Computed values

Calculations on a C atom (in C5H7O2; bonded to O and 2 C; one of 2 alike) of reacted acetylacetone (enol) (split into C5H7O2 (on Mo) and H (on Mo)) on Mo(110), with half a layer of O in threefold hollows (2×1) (coverage 0.89 per nm²) with r²SCAN+rVV10 (remark: other products may be lower) yield a bond length C-O of 1.31 Å, a shortest bond length C-C of 1.39 Å, a longest bond length C-C of 1.48 Å and a height above the adsorbate-free surface's top heavy atom of 1.8 Å.